r2SCAN+rVV10 with HSE06 band edges gives iodine-site tellurium (TeI) in K2Rb2OI2 (I4/mmm) (remark: further charges may be stable) a zero phonon line (electron capture at charge 0) of 1.48 eV, a relaxation energy (electron capture at charge 0) of 0.50 eV, a mean phonon energy (electron capture at charge 0) of 17 meV, a lower bound on the Huang Rhys factor (electron capture at charge 0) of 29.0, a classical barrier to nonradiative capture (electron capture at charge 0) of 0.47 eV and an emission peak if radiative (electron capture at charge 0) of 0.98 eV. r2SCAN with HSE06 band edges predicts that hafnium on the calcium site (HfCa) in Hf4CaSr3O12 (Pm) has a zero phonon line (hole capture at charge +1) of 5.19 eV, a relaxation energy (hole capture at charge +1) of 1.25 eV, a mean phonon energy (hole capture at charge +1) of 54 meV, a lower bound on the Huang Rhys factor (hole capture at charge +1) of 23.0, a classical barrier to nonradiative capture (hole capture at charge +1) of 3.11 eV and an emission peak if radiative (hole capture at charge +1) of 3.94 eV. r2SCAN with HSE06 band edges predicts that interstitial Sr in SrB2S4 (P21/c) (remark: further charges may be stable) has a zero phonon line (hole capture at charge +1) of 2.47 eV, a relaxation energy (hole capture at charge +1) of 0.25 eV, a mean phonon energy (hole capture at charge +1) of 44 meV, a classical barrier to nonradiative capture (hole capture at charge +1) of 4.93 eV, an emission peak if radiative (hole capture at charge +1) of 2.22 eV and an emission width at 300 K (hole capture at charge +1) of 0.30 eV. r2SCAN+rVV10 with HSE06 band edges predicts that antimony-site oxygen (OSb) in ordered Ga0.5Al0.5Sb (I-42d) (remark: further charges may be stable) has a zero phonon line (electron capture at charge +1) of 0.83 eV, a relaxation energy (electron capture at charge +1) of 0.37 eV, a mean phonon energy (electron capture at charge +1) of 14 meV, a lower bound on the Huang Rhys factor (electron capture at charge +1) of 26.6, a classical barrier to nonradiative capture (electron capture at charge +1) of 0.14 eV and an emission peak if radiative (electron capture at charge +1) of 0.46 eV.